First-principles data

Si4GeC3 (space group Cm); vdW-DF3-opt2 (remark: doubtful: it includes the strain energy of another functional's geometry); E_mix (ref. SiGe and SiC, both C2/m) 103.9 meV atom⁻¹